First-principles data

Calculations on the reaction cyclo[C(CH3)CH(O)CHCCH]* → cyclo[C(CH3)CCCHCH(O)]* + H* on Ir(100) with r2SCAN+rVV10//rev-vdW-DF2 (remark: the same calculation in rev-vdW-DF2 missed its lab check) yield an activation energy (Ea) relative to the adsorbed reactant state of 0.47 eV.
With r2SCAN+rVV10//rev-vdW-DF2, we obtain for H₂O* → OH* + H* on Ru(0001) with 1.9 chd per nm² (1.59 nm² cell, chd: 1,3-cyclohexadiene) (remark: the same calculation in rev-vdW-DF2 missed its lab check on clean surfaces' barriers) an activation energy (Ea) relative to the adsorbed reactant state of 0.63 eV and an activation energy of the reverse reaction from the separately adsorbed products of 1.30 eV.
Calculations on the reaction Rh(hfac)(CO)2* → Rh(CO)2* + hfac* on Rh(211) precovered with 5.6 O per nm² (1.78 nm² cell, hfac: hexafluoroacetylacetonate) with RPBE//rev-vdW-DF2 (remark: DFT didn't follow the whole path; the reactant is unbound in this method, so this means little) yield an activation energy (Ea) relative to the adsorbed reactant state of 1.12 eV.
Calculations on the decomposition of surface-bound MoF₅ to surface-bound MoF₄ and F on Mo(110) with 10.7 coadsorbed Si atoms per nm² (lateral cell area: 1.12 nm²) with r2SCAN+rVV10//rev-vdW-DF2 (remark: the same calculation in rev-vdW-DF2 missed its lab check on clean surfaces' barriers; a ligand has nearly left the adsorbed molecule) yield an activation energy (Ea) relative to the adsorbed reactant state of 0.07 eV.